Simulation summary

When gaseous RuHCl⁺ (quartet, cation of: chlorohydridoruthenium) is calculated with ωB97X-D3(BJ), the Ru–H interatomic distance is 1.545 Å, the Ru–Cl interatomic distance is 2.099 Å and the Cl–Ru–H valence angle is 87 deg.